Computed values

Calculations on FeMnNi3Pd3 (P4mm) with PBEsol yield a ΔHf of -0.11 eV atom⁻¹.

With PBEsol, we obtain for AgNiW2 (Pmmm) a ΔHf of 0.44 eV atom⁻¹.

Calculations on BC2Pt2 (I4/mmm) with PBEsol yield a ΔHf of 0.95 eV atom⁻¹.

With PBEsol, we obtain for Cd2MgTe3 (P3m1) a ΔHf of -0.52 eV atom⁻¹.

With optB88-vdW, we obtain for Al3GaIn2N6 (Cm) (remark: doubtful: it includes the strain energy of another functional's geometry) a ΔHf of -1.04 eV atom⁻¹.

Calculations on ordered Sn0.5Ge0.5Se0.5Te0.5 (R3m) with r2SCAN (remark: doubtful: it includes the strain energy of another functional's geometry) yield a ΔHf of -0.20 eV atom⁻¹.

Calculations on ordered W0.25Mo0.75S1.5Te0.5 (Imm2) with rev-vdW-DF2 yield a ΔHf of -0.79 eV atom⁻¹.

With PBEsol, we obtain for CGePb2 (P3m1) a ΔHf of 1.04 eV atom⁻¹.

Calculations on CuNaTe (P4/nmm) with PET-OMat-S (machine-learned potential) yield a ΔHf of -0.49 eV atom⁻¹.

With LDA, we obtain for Ca2CuO2Cl2 (I4/mmm) a ΔHf of -2.46 eV atom⁻¹.

With PBE, we obtain for CrFeP (Pnma) a ΔHf of -0.61 eV atom⁻¹.

With PBE+U, we obtain for KNaCrF6 (P63mc) a ΔHf of -2.90 eV atom⁻¹.

With SCAN, we obtain for AlCoCuW (Pmm2) (remark: doubtful: it includes the strain energy of another functional's geometry) a ΔHf of 0.05 eV atom⁻¹.

With PET-OMAD-S (machine-learned potential), we obtain for Mg3N3V (Cmcm) a ΔHf of -0.90 eV atom⁻¹.

With MACE-MPA-0+D3(BJ) (machine-learned potential), we obtain for AlAsIn2P2 (P3m1) a ΔHf of -0.25 eV atom⁻¹.

With SCAN, we obtain for a sheet of Bi2S3 a ΔHf of -0.31 eV atom⁻¹.